1. Co₅Pt₄, film with its surfaces parallel to the (110) planes, t_film ≈ 11 Å, surface ∥ parent {100}_cubic, outermost Co → Fe: DFT-HSE06 calculated Eg 0.0 eV
2. La₃Ni₃Ge₂ (Cmcm), (010) surface, 10.3 Å slab: HISS calculated Eg 0.0 eV
3. CsRbNa₂S₂ (P4mm): LC-ωPBE calculated Eg 8.3 eV
4. MgSc₃Pd₂, film with its surfaces parallel to the (110) planes, ca. 12 Å thick, outermost magnesium exchanged for zinc: DFT-HSE06 calculated Eg 0.0 eV
5. Y₃Fe₂B₂N₃ (I4/mmm), (100) surface, 5.1 Å slab: DFT-HSE06 calculated Eg 0.0 eV
6. CrFeSi (F4̄3m), (110) surface, 13.1 Å slab: TM calculated Eg 0.0 eV
7. TiAlNb₂C₄ (C2/m): HSE12s calculated Eg 0.0 eV
8. Y₃Fe₄Ga₄ (I4̄3m), (001) surface, 7.3 Å slab: DFT-HSE06 calculated Eg 0.0 eV